Computed values

Formula	Case	Theory	Remark	Result
interstitial H in amorphous In-Ga-Sn-Zn oxide (In:Ga:Sn:Zn = 2:1:1:2)	sample-averaged, E<sub>F</sub> = CBM, ½H<sub>2</sub> reference	DFT-HSE06	a learned potential made the glass; not checked against measurements	formation energy E^f[X^q] of the lowest-energy site, q = +1 -1.24 eV; defect formation energy at the lowest-energy site (q = -1, only the hydride counted for q = -1) 0.99 eV
hydrogen interstitial in melt-quenched amorphous InGaZnO<sub>4</sub> (270 K/ps)	model 1 (168 atoms/cell), Fermi level at E<sub>C</sub>, reservoir ½H<sub>2</sub>	HISS	a learned potential made the glass; not checked against measurements	defect formation energy at the lowest-energy site (q = -1, only the hydride counted for q = -1) 0.18 eV
hydrogen interstitial (H_i) in amorphous In-Sn oxide with In:Sn = 5:1	model 2 (155 atoms/cell), Fermi level at E<sub>C</sub>, reservoir ½H<sub>2</sub>	DFT-r2SCAN	a learned potential made the glass; not checked against measurements; the trap may ionise in a larger cell; includes a lasting rearrangement of the glass	lowest formation energy over all sites for a hydroxyl next to two trapped electrons at charge -1 0.63 eV
interstitial H in amorphous In-Si oxide (In:Si = 5:1)	155-atom sample no. 2, Fermi level at the conduction band minimum, against ½H2	DD-PBE0	a learned potential made the glass; not checked against measurements	formation energy E^f[X^q] of the lowest-energy site, q = +1 -1.13 eV; defect formation energy at the lowest-energy site (q = -1, only the hydride counted for q = -1) 0.08 eV